Crystal  Space group  Method  Result
CuAu₂Zn₆  Immm, orthorhombic  r2SCAN meta-GGA  hyperbolic bandwidth 0.00 eV; average interband dielectric loss factor ε″ over the 800–2500 nm band 35
Sr₂PtRhO₆  C2/m, monoclinic  r2SCAN meta-GGA  V/N 12.3 Å³/atom